DFT results

We ran DFT-PBEsol on the neutral Sn vacancy (VSn) (next to 1 Si and 3 Sn) in SiSn in R3m, no. 160 (32-atom host supercell) and found that its density of states N(E) averaged over approximately EF ± 0.4 eV is 0.259 states/eV per atom.
We ran DFT-PBEsol on a neutral Ge-on-Si antisite defect (GeSi) (site 4 of 13) in GeSi13 in Cm, no. 8 (42-atom host supercell) and found that its average outward displacement of the defect's nearest neighbors is 0.035 Å and its maximum atomic displacement in the host lattice is 0.036 Å.
We ran DFT-PBE on a (001)-cut slab of ZrC (≈9 Å thick, Zr → Ti substitution at the outermost Zr sites) and found that its vacuum work function is 4.64 eV.
We ran DFT-PBE on the (110) CuAsN2 surface in I-42d, no. 122 (thickness t = 6.4 Å) (remark: doubtful: it includes the strain energy of another functional's geometry) and found that its specific surface energy is 0.59 J/m2.
When the (100) FeB2 surface in Pnma, no. 62 (thickness t = 9.6 Å) is calculated with LAK, the vacuum work function is 5.06 eV.
We ran PBE0@PBE on the (11-20) Li4PCl surface in R-3m, no. 166 (thickness t = 10.5 Å) and found that its theoretical Eg is 2.69 eV.
We ran MACE-MPA-0 (machine-learned potential) on NaLiTa2O6 in R3, no. 146 and found that its Hill-averaged shear modulus GH is 70.68 GPa, its Hill Young's modulus EH is 172.7 GPa, its highest Gamma-point phonon wavenumber of the calculated cell is 916.8 cm⁻¹, its formation energy referenced to the R3c phases of LiTaO3 and NaTaO3 is 18.66 meV/atom, its Hill-averaged Poisson ratio is 0.222 and its vL (polycrystal) is 5.347 km/s.
When a Sb substitutional on Ge (SbGe) in SnGe in P6_3mc, no. 186 (1-in-18 replacement) is calculated with LAK (remark: doubtful), the density of states N(E) averaged over approximately EF ± 0.4 eV is 0.125 states/eV per atom.
We ran DFT-PBE on the (11-20) surface of GaAl3PAs3 in R3m (10.0 Å film) and found that its mean nearest-neighbor separation is 2.424 Å, its film thickness t from the outermost nuclear positions is 8.579 Å and its shortest nearest-neighbor distance is 2.334 Å.
When ZnSiCS in R3m, no. 160 is calculated with PET-OMat-S (machine-learned potential), the C44 is 71.15 GPa, the Hill-averaged Poisson ratio is 0.213, the vL (polycrystal) is 7.782 km/s, the polycrystalline transverse sound velocity is 4.700 km/s and the θD from elastic constants is 638.2 K.
When BaSrO20 in P422, no. 89 is calculated with PBE+D3(BJ), the atomic volume is 13.6 Å³/atom.
When a Sn substitutional on Hf (SnHf) (site 1 of 3) in Hf3SSe5 in P3m1, no. 156 (1-in-12 replacement) is calculated with PET-OMAD-S+D3(BJ) (machine-learned potential), the ΔE_sub is 3.51 eV.
When an isolated sheet of Ge2TeSe in Pmc2_1, no. 26 (4-layer slab) is calculated with vdW-DF-cx (remark: doubtful), the VBM depth below vacuum is 4.00 eV.
We ran DFT-PBEsol on a neutral Pt vacancy in a sheet of HfPtSe2Te2 (36-atom cell, from the pure elements) and found that its ΔEf is 2.01 eV.
We ran DFT-r2SCAN on the (010) MoGe2 surface in Pnma, no. 62 (thickness t = 5.2 Å) and found that its vacuum work function is 4.68 eV.
When the (010) TaNbCS surface in Imm2, no. 44 (thickness t = 4.7 Å) is calculated with DFT-PBEsol, the mean nearest-neighbor separation is 2.234 Å, the film thickness t from the outermost nuclear positions is 3.188 Å and the shortest nearest-neighbor distance is 2.084 Å.
When the (001) FeB surface in Cmcm, no. 63 (thickness t = 7.4 Å) is calculated with DFT-PBEsol, the specific surface energy is 3.47 J/m2.
When a Cd substitutional on Li (CdLi) in LiGaSe2 in P-4m2, no. 115 (1-in-8 replacement) is calculated with DFT-PBE (remark: doubtful: it includes the strain energy of another functional's geometry), the ΔE_sub is 1.92 eV.
We ran PBE+D3(BJ) on a S substitutional on Te (STe) in C2As2Te in P-3m1, no. 164 (1-in-7 replacement) (remark: doubtful) and found that its ΔE_sub is -0.58 eV.
When the (110) surface of GeNiSi in F-43m (7.9 Å film) is calculated with DFT-PBE, the mean nearest-neighbor separation is 2.381 Å, the film thickness t from the outermost nuclear positions is 6.169 Å and the shortest nearest-neighbor distance is 2.304 Å.
We ran DFT-PBEsol on CaHfCu7Hg3 in Pm and found that its density of states N(E) averaged over approximately EF ± 0.4 eV is 0.475 states/eV per atom.
We ran WC on Li2Ga2S3O in Pc and found that its electron effective mass is 0.35 m0.
We ran DFT-r2SCAN on neutral Li at an interstitial site (Li_{i}) in NaH in Fm-3m, no. 225 (32-atom supercell, H-rich conditions) (remark: doubtful) and found that its ΔEf is 2.45 eV.
When the neutral Ga vacancy (VGa) in a sheet of GaTe (+2.4% in-plane biaxial strain, 36-atom supercell) is calculated with DFT-HSE06 (remark: doubtful), the electron affinity is 5.45 eV.